Calculated properties

| Formula | Space group | Theory | Net magnetic moment [μB per atom] |
|---|---|---|---|
| HCl | Cmc21 | r2SCAN+rVV10 | 0.00 |
| K2SrMgSb2 | Pmc21 | HSEsol | 0.00 |
| KTiH5 | P4/n | PBE | 0.00 |
| CO₂Cl₂ | R3̄m | r2SCAN+D4 | 0.00 |